amorphous InGaZnO4 generated with a cooling rate of 3 K/ps, O atom (bonded to 1 In, 1 Ga and 1 Zn; 2.91 Å from the defect) at an O vacancy holding one H (charge -1; as H on metal; the missing O was bonded to 1 In, 1 Ga and 1 Zn; nearest metals Zn at 1.7 Å, In at 2.0 Å, Ga at 2.6 Å, Ga at 3.4 Å and Ga at 3.6 Å) by LAK on r²SCAN geometries (remark: such values missed their lab check; a learned potential made the glass; metals trap two of the electrons, and in HSE06 such forms are almost never as stable as charge +1) → C_Q (e²qQ/h) of ¹⁷O 4.82 MHz
Si-I, Zn_Si-In_Si pair, charge-state-specific ground-state geometry by HSE → formation energy change ΔE_form of the defect in charge state 0 for a -1.5% hydrostatic change in cell volume 131 meV, formation energy change ΔE_form of the defect in charge state 0 for a +1.5% hydrostatic change in cell volume -134 meV, strain-induced change in formation energy of the defect in charge state 0, most favourable orientation, (001) biaxial strain of -2% 80 meV, strain-induced change in formation energy of the defect in charge state 0, most favourable orientation, (001) biaxial strain of +2% -310 meV, formation enthalpy change of the defect in charge state 0 with uniaxial loading along [110] to -1% strain, preferred orientation -21 meV, formation enthalpy change of the defect in charge state 0 with uniaxial loading along [110] to +1% strain, preferred orientation -135 meV
MFM capacitor at V = 0 (film: Pca21 Hf0.5Zr0.5O2 (001), both electrodes: TiN (111) with Ti termination), 8 cation planes thick, ordered alloy, rock-salt TiN strained to fit the film, abrupt single-domain model, polarization counted from cubic fluorite, with Sc in place of all the outermost cations and 1/2 O removed for each outermost cation at its top interface by LDA on r²SCAN+rVV10 geometries (remark: not checked against measurements; a band edge may be pinned at the Fermi level; electrons in the film probably pin an interface's barrier; such voltages were far off in lab checks, mostly with the wrong sign) → top-minus-bottom electron barrier asymmetry at D = 0, expressed as a voltage 0.69 V
initially bare Mo(100), then modified (added N: 1.3 per nm²), recoil ejection of MoN from the surface, kick along the outward normal to the group MoN as a whole with ligands that it shared with its neighbours, which has 9 Mo-Mo and 4 N-Mo bonds to the surface and whose Mo lies 0.60 Å below the highest atom, 0.79 nm² cell at 0 K, one trajectory after a recoil of 8.047 eV, the departing fragment being the kicked atoms with any ligands that hung on them, less any that have broken away by r²SCAN molecular dynamics → maximum backward pull on the departing fragment 4.73 eV/Å, rise of the departing fragment at the peak restoring force 0.70 Å
a-HfO2 (6.7 OH/nm²), reacted SiMeCl3 (split into CH3Cl2Si (on O) and Cl (on Hf)), 0.84 nm⁻² coverage by r²SCAN on r²SCAN+rVV10 geometries (remark: one small patch, and a learned potential made the glass; other products may be lower) → ΔE_vac (adsorbate-covered minus adsorbate-free surface) 0.32 eV
a single B adatom on bare NiAl(110) by r²SCAN+rVV10 → nearest-neighbor Ni distance at the saddle point of the minimum-barrier hop 1.77 Å, saddle-point height over the outermost atom of the clean surface, lowest-energy hopping path 1.14 Å, atoms-in-molecules (AIM) charge at the saddle point of the minimum-barrier hop -0.79 e, abs(μ_spin) on the adatom (Hirshfeld, easiest-hop saddle) 0.00 Bohr magnetons
bare m-ZrO2(-111), band of the rock of CH3 bonded to Si (mixed with the antisymmetric Si-C stretch of CH3 bonded to Si; the lower in wavenumber of 2 such; 2 modes per cell) at the reacting site after the step SiMe3(NMe2) → SiMe3* + NMe2*, supercell cross-section 1.3 nm² by r²SCAN+rVV10 (remark: the product may have lower forms) → portion of the band attributable to the stated motion 63 %
cubic ordered Mg0.125Zn0.875Se (F-43m), Te_Se, ordered alloy, 16e, Zn×4 at 2.47 Å on average by HSE → only thermodynamically stable charge state 0.00 e
monolayer WS2, one impact of a neutral 15 eV Ar atom, normal incidence (polar angle 0°), impact parameter 0.1 Å to the highest W atom and 1.77 Å and 1.80 Å to two top-layer S atoms, slab temperature 0 K, depths below the host's topmost atom, negative above by r²SCAN molecular dynamics (remark: one trajectory, not a mean) → E_kin of the slab at 74.4 fs 3.50 eV, E_kin of the slab at 90.5 fs 2.53 eV, E_kin of the slab at 103.9 fs 4.90 eV, E_kin of the slab at 116.7 fs 7.23 eV, E_kin of the slab at 160.5 fs 5.41 eV, E_kin of the slab at 499.6 fs 2.96 eV
cubic ordered Mg0.75Cd0.25Te (P-43m), Mo_Cd, ordered alloy by r²SCAN+rVV10 with HSE06 band edges (remark: such peaks were too low in GaN) → emission peak energy for radiative hole capture in charge state 0 1.73 eV
C-type Sc2O3, F_O-Al_Sc pair, charge-state-specific ground-state geometry by r²SCAN (remark: not checked against measurements) → relaxation volume (charge state +1, electron reservoir at the VBM) -6.7 Å^3, relaxation volume for q = +1, EF at the CBM -5.4 Å^3, biaxial strain coefficient of the defect formation energy ((001) plane, tensile positive), lowest value over all orientations, charge state +1, Fermi energy at the valence-band edge 63 meV/%, largest (most positive) strain derivative of the formation energy among defect orientations, (001) biaxial tension, charge state +1, Fermi level at the valence band maximum 99 meV/%, rate of change of the formation energy with uniaxial-stress tensile strain along [110], q = +1, Fermi energy at the valence band edge, lowest value over orientations 12 meV/%, formation energy change per unit tensile strain under [110] uniaxial stress, highest value over orientations, q = +1, EF at the valence band maximum 58 meV/%
CoAl (Pm-3m), under a constant hydrostatic pressure of 8 GPa, in tension along [111], other stresses relaxed, stress and strain counted from the hydrostatic state by r²SCAN (remark: run without spin, though a magnetic state lies lower at the highest stress) → lateral strain in the [1-10] direction at 1% elongation -0.2 %, lateral strain in the [1-10] direction at 2.5% elongation -0.5 %, lateral strain in the [1-10] direction at 5% elongation -0.9 %, lateral strain in the [1-10] direction at 7.5% elongation -1.4 %, lateral strain in the [1-10] direction at 10% elongation -1.9 %, lateral strain in the [1-10] direction at 12.5% elongation -2.4 %